Simulation summary

1. a-InGaZnO4 obtained at a quenching rate of 270 K ps⁻¹, In atom (bonded to 6 O; 2.67 Å from the defect) at interstitial H (charge -1; as a hydroxyl; nearest metals Zn at 2.6 Å, In at 2.7 Å, In at 2.7 Å, In at 2.7 Å and In at 2.9 Å): r2SCAN (remark: not checked against measurements; a learned potential made the glass; it may ionize in a larger cell; metals trap two of the electrons, and in HSE06 such forms are almost never as stable as charge +1; without the cell's charged background, about 0.2 eV higher per unit of positive charge; with the core hole its sign may differ) initial-state In 1s binding-energy shift (relative to its element's mean in the defect-free film) 0.30 eV, initial-state In 1s binding-energy shift (relative to the same atom without the defect) 0.58 eV